According to rev-vdW-DF2, a 2D sheet of CdP2SnS6 [R-3] (2-layer-thick film) has a mean nearest-neighbour distance of 2.199 angstrom, a z_max − z_min of the atomic positions of 9.904 angstrom and a mean spacing of neighbouring layers of 6.480 angstrom.